Simulation summary

HSE06 on r2SCAN geometries run on InGaZnO4 (amorphous), O atom (bonded to 2 Ga and 1 Zn; 3.03 Å from the defect) at an O vacancy (charge 0; the missing O was bonded to 1 In, 2 Ga and 1 Zn; nearest metals Ga at 1.5 Å, Ga at 1.7 Å, Zn at 2.2 Å, In at 2.4 Å and Ga at 3.5 Å) (remark: such values missed their lab check; a learned potential made the glass) finished: C_Q (e²qQ/h) of ¹⁷O = 6.16 MHz